crystal; space group; case; theory; remark; surface formation energy [J m-2]
CdAgSb; F-43m; (210) face; r2SCAN+rVV10; -; 0.74
AlPt3Fe2; P4/mmm; (101) face; r2SCAN meta-GGA; -; 2.04
Sc2AlH2; P-3m1; (11-20) surface; r2SCAN meta-GGA; -; 1.25
Ir2Co; Immm; (013) face; r2SCAN meta-GGA; -; 2.29
ZnCu2SiSe2S2; C2; (210) face; r2SCAN meta-GGA; -; 0.52
Be2MgTe3; Cc; (22-1) face; r2SCAN+rVV10; -; 0.61
Sc5MgAu6; Immm; (001) surface; r2SCAN+rVV10; -; 1.36
alpha-Zr5Si4; -; (210) face; r2SCAN meta-GGA; -; 2.07
Y3AgN; Imma; (130) surface; r2SCAN meta-GGA; -; 1.30
FeLaGe3; I4mm; (001) face; r2SCAN meta-GGA; -; 1.11
double perovskite RuLa2NaO6; -; (10-2) face; r2SCAN meta-GGA; -; 1.06
HgGaSbTe; R3m; (01-15) surface; r2SCAN meta-GGA; -; 0.37
Heusler SnPd2Tb; -; (111) face; r2SCAN meta-GGA; -; 1.25
PbSb2Te4; R-3m; (0001) face; r2SCAN+rVV10; -; 0.16
GaMg6Ge2; P-62m; (21-31) face; r2SCAN meta-GGA; -; 0.80
Sc2TiO5; Cmcm; (110) surface; r2SCAN meta-GGA; -; 0.88
HgAg2GeSeS3; Cm; (110) face; r2SCAN+rVV10; -; 0.43
MgCu2O4; I41/a; (213) face; r2SCAN meta-GGA; may be polar; 1.55
SrAg2GeSe4; I222; (010) surface; r2SCAN meta-GGA; -; 0.24
antiperovskite InEr3N; -; (100) face; r2SCAN meta-GGA; -; 1.25
InPd4Sb; Pnma; (012) face; r2SCAN meta-GGA; -; 1.04
CaTiB2O6; R-3; (2-1-16) face; r2SCAN meta-GGA; -; 0.92
Ga3ZnZr3; C2/m; (113) face; r2SCAN meta-GGA; -; 1.69
RhGe; Pnma; (010) face; r2SCAN meta-GGA; -; 1.57
CsK2; P63/mmc; (0001) surface; r2SCAN+rVV10; -; 0.13
eta-Cu2Zr4O; -; (311) face; r2SCAN+rVV10; -; 2.20
NbS2ICl; P-1; (10-1) face; r2SCAN+rVV10; -; 0.26
Pd15MgLa16Sb32; I-42m; (001) face; r2SCAN+rVV10; -; 0.72
AsTeSe4; C2/m; (100) face; r2SCAN+D3; -; 0.20
SnC6P2H18Cl4; P21/c; (111) face; r2SCAN+rVV10; -; 0.16
TmCuPb; P63mc; (20-23) surface; DFT (PBEsol); -; 1.31
Co3Ni2O8; Imm2; (103) face; r2SCAN meta-GGA; may be polar; 1.42